DFT results

When GaNbO<sub>4</sub> in I-4m2 (using the AlNbO<sub>4</sub> cell parameters) is calculated with TASK, the calculated direct band gap is 3.037 eV.